First-principles data

Compound  Symmetry  Functional  net spin moment [μB per atom]
KYbSiS$_{4}$  P2$_{1}$  DFT (r2SCAN)  0.00
LiCrBO$_{3}$  P-1  r²SCAN+U  0.00
La$_{4}$IrAsTe$_{2}$  P2/m  r²SCAN+rVV10  0.07
Hf$_{3}$Zr$_{3}$FeSn$_{2}$  P-62m  DFT (r2SCAN)  0.00
TiV2Mo  Immm  DFT (r2SCAN)  0.00
CeCd11  Pm-3m  DFT (r2SCAN)  0.09
Mn4Pt15Zn  P4/mmm  DFT (r2SCAN)  0.91
Pt2TiGa  I4/mmm  DFT (r2SCAN)  0.21
Cs$_{3}$Mn$_{2}$H$_{9}$  P6$_{3}$/mmc  DFT (r2SCAN)  0.00
Sc3Ga4  Immm  DFT (r2SCAN)  0.00
MnPd$_{4}$Pt  Cmmm  DFT (r2SCAN)  0.95
V7Au  I4/mmm  DFT (r2SCAN)  0.00
BaFeSi  Cmcm  r²SCAN+rVV10  0.00
Cs3Cr2H9  P63/mmc  DFT (r2SCAN)  0.00
Mn$_{3}$ClF$_{5}$  Cmmm  r²SCAN+U  0.00
Tl9AmSe6  I4/m  r²SCAN+rVV10  0.00
K$_{5}$FeO$_{4}$  Pbca  r²SCAN+U  0.00
Rb$_{4}$Ce$_{3}$YS$_{8}$  R-3m  r²SCAN+rVV10  0.06
FeNiP  P4/nmm  DFT (r2SCAN)  0.00
KCeI$_{4}$  C2/m  r²SCAN+rVV10  0.00
Ce2AmBi3  P-3m1  r²SCAN+rVV10  1.36
LiCo2P3O10  P21/m  r²SCAN+U  0.00
Mn$_{3}$AlC$_{2}$  P6$_{3}$/mmc  DFT (r2SCAN)  0.00
SrCa$_{4}$Mg  Pmma  DFT (r2SCAN)  0.02
Rb$_{3}$V(PO$_{4}$)$_{2}$  P-3m1  r²SCAN+U  0.00
HfNi$_{9}$Zn$_{2}$  P4/mmm  DFT (r2SCAN)  0.24
BaPuTiO6  P-31c  r²SCAN+U  0.22
Ra$_{2}$Cu(PO$_{4}$)$_{2}$  C2/m  r²SCAN+U  0.00
Li$_{4}$ZnF$_{7}$  Cm  DFT (r2SCAN)  0.08
Fe$_{7}$Co  R-3m  DFT (r2SCAN)  2.54
AcRuO$_{4}$Cl  C2/m  DFT (r2SCAN)  0.00
La8CoSn2  C2/m  DFT (r2SCAN)  0.00